According to r2SCAN+SOC, a (1 0 0) slab of Y2Pt6Si (yttrium platinum silicide) in C2/m (9.3 Å thick layer) has a DOS within ~0.2 eV of EF of 0.491 states/eV per atom.
At the LDA level, IrRh3 intermetallic in Pmmm shows a DOS within ~0.2 eV of EF of 1.218 states/eV per atom and a mean magnitude of the group velocity on the Fermi surface of 4.371 10⁵ m/s.
At the r²SCAN level, a (10-10) slab of LaIr2PdAl4 intermetallic in R-3m (3.7 Å thick layer) (remark: doubtful) shows a DOS within ~0.2 eV of EF of 0.515 states/eV per atom.
At the r²SCAN level, a thin (0001)-oriented layer of Mn2Bi3 intermetallic (~9 Å thick, outermost Mn replaced by Cr) shows a DOS within ~0.2 eV of EF of 0.603 states/eV per atom, a near-EF spin polarization of 26.32 % and a maximum spin magnetic moment on a single atom of 4.146 Bohr magnetons.
According to HSE06, the (100) surface of Sr2Ga3 in Fdd2 (13.0 Å film) has a DOS within ~0.2 eV of EF of 0.498 states/eV per atom.
At the LDA level, a (1 1 0) slab of Sc5Ag4In intermetallic in P4/mmm (9.6 Å thick layer) shows a DOS within ~0.2 eV of EF of 1.082 states/eV per atom.
At the MGGAC level, Ra2AuO3 (radium gold oxide) in Immm shows a DOS within ~0.2 eV of EF of 0.074 states/eV per atom.
According to mBEEF, a (0 1 0) slab of SrAuGa2Sn intermetallic in Imm2 (9.3 Å thick layer) (remark: doubtful) has a DOS within ~0.2 eV of EF of 0.444 states/eV per atom.